DFT results

* TaNbCrRu, (110) film, about 11 Å thick, with V for the outermost Cr: DFT-PBEsol net magnetization 0.13 μB/atom
* Al4CoRh2Ir (space group R-3m): MACE-MPA-0 (machine-learned potential) atomic volume 13.2 A^3/atom
* ZrSHBr, neutral V_{Br} in a sheet, 48-atom cell, from the pure elements: DFT-r2SCAN E_form 3.15 eV
* Hf4Zr2CN5 (space group C2/m): DFT-PBEsol (remark: without LO-TO splitting) ω_max(Γ) 625 cm-1